Q: What does BEEF-vdW, on RPBE's structures give for the (111) surface plane of BaPd$_6$O$_8$ (Fm-3m) (slab: large)?
A: The ΔE_OH* (BEEF-vdW) is 0.63 eV, the ΔE_OOH* (BEEF-vdW) is 3.48 eV and the BEEF-vdW adsorption energy difference (OH minus OOH) is -2.85 eV.

Q: What does BEEF-vdW, on RPBE's structures give for the (101) surface plane of PtAg$_2$ (Immm) (slab: large)?
A: The ΔE_OH* (BEEF-vdW) is 0.68 eV, the ΔE_OOH* (BEEF-vdW) is 3.75 eV and the BEEF-vdW adsorption energy difference (OH minus OOH) is -3.07 eV.

Task: estimate the BEEF-vdW, on RPBE's structures result for the (0001) surface plane of RhBi$_2$ (P31m) (slab: large).
Answer: ΔE_OH* (BEEF-vdW) 0.39 eV, ΔE_OOH* (BEEF-vdW) 3.46 eV and BEEF-vdW adsorption energy difference (OH minus OOH) -3.07 eV

Q: What does BEEF-vdW, on RPBE's structures give for the (111) surface of Ni6GaO8 (Fm-3m) (slab: large)?
A: The ΔE_OH* (BEEF-vdW) is 0.40 eV, the ΔE_OOH* (BEEF-vdW) is 3.03 eV and the BEEF-vdW adsorption energy difference (OH minus OOH) is -2.63 eV.